Calculated properties

Crystal  System  Theory  Interatomic distance from copper to the sulfur atom of the leaving ligand in the reactant [Å]  Total Wiberg-Mayer bond order to the leaving ligand  Relaxed force constant of the bond that breaks [N/m]  QTAIM charge of the leaving ligand in the reactant [e]  non-ZPE-corrected dissociation energy to fragments in their unrelaxed geometries [kJ/mol]
the gas-phase reaction Cu(acac)(SMe2) → Cu(acac) + Me2S  acac: acetylacetonato  PBE0-D3(BJ)  2.120  0.42  145  0.12  154